Formula & Symmetry & Theory & Net moment [μB/atom] \\
\hline
cubic GdHg2Cd & Fm-3m & r2SCAN & 0.00 \\
Al2B2P2O11 & Imm2 & PBE & 0.00 \\
orthorhombic RbC2O4F & Pmc21 & r2SCAN & 0.00 \\
MnSO4 & Cmcm & r²SCAN+rVV10 & 0.00 \\